Computed values

formula & symmetry & case & method & nearest-neighbour Rh–S distance, charge state +2 [Å] & Rh dopant offset from the lattice site at q = +2 [Å] & nearest-neighbour Rh–S distance, charge state +1 [Å] & Rh dopant offset from the lattice site at q = +1 [Å] & nearest-neighbour Rh–S distance, charge state 0 [Å] & Rh dopant offset from the lattice site at q = 0 [Å] \\
\hline
zinc-blende ZnS & F-43m, no. 216 & Rh at the Zn position & r2SCAN meta-GGA & 2.28 & 0.02 & 2.31 & 0.03 & 2.39 & 0.02 \\